compound; space group; case; method; result
SrAu2AgZn2; P-3m1, No. 164; -; DFT-r2SCAN; formation energy -0.45 eV per atom
RuPt4Cu2Al; P4/mmm, No. 123; neutral Ru on the Pt site, supercell of 32 atoms; r²SCAN+SOC; density of states within about 0.4 eV of the Fermi level 0.829 states/eV per atom